Computed values

substitutionally Te-doped Σ9 (221)[1-10] symmetric tilt boundary in fcc Cu, one Te per 0.39 nm² of grain boundary, 0 K tensile test along the boundary normal without Poisson contraction, 80-site bicrystal, smallest width 5.1 Å, boundary separation 12 Å, strain referenced to the pristine bicrystal length, tensile positive by DFT (PBEsol) (remark: a rearranged structure's, as it has already given way in part) -> stress along the loading direction at 12% strain 9.1 GPa, stress along the loading direction at 15% strain 10.9 GPa, stress along the loading direction at 16.5% strain 11.0 GPa